Simulation summary

When the neutral Hf vacancy (VHf) in MnHfAs₂ (space group P-3m1) (32-atom cell, from the pure elements) is calculated with MACE-MPA-0 (machine-learned potential), the defect formation energy is 1.98 eV.
We ran HSE06+D3(BJ) on the neutral Se vacancy (VSe) (site 2 of 5) in Pt₄S₂Se₅Te (space group P3m1) (36-atom cell, from the pure elements) (remark: doubtful: it includes the strain energy of another functional's geometry) and found that its defect formation energy is 2.59 eV.
When a neutral Bi vacancy in Ba2Bi (space group I4/mmm) (30-atom cell, Bi-rich) is calculated with r2SCAN, the defect formation energy is 3.79 eV.
We ran HSE06 on a neutral Mg-on-Pd antisite (site 2 of 4) in MgZr2Pd9 (space group P4/mmm) (24-atom cell, from the pure elements) (remark: doubtful: it includes the strain energy of another functional's geometry) and found that its defect formation energy is 0.57 eV.